First-principles data

When a surface Rh atom (bonded to 9 Rh, and to In of the adsorbate; 0.1 Å below the adsorbate-free surface's top heavy atom; one of 3 alike) beside intact adsorbed InCl3 on pristine rhodium (111) substrate (adsorbed at an areal density of 1.01/nm²) is calculated with RPBE ΔSCF on r²SCAN+rVV10 geometries (remark: its lab check passed, but had no case like this; at best metastable, as a reacted form is lower), the BE(Rh 3d5/2) relative to the Fermi edge with single-line experimental calibration is 306.73 eV and the Rh 3d5/2 core-level shift with respect to the substrate line is -0.49 eV.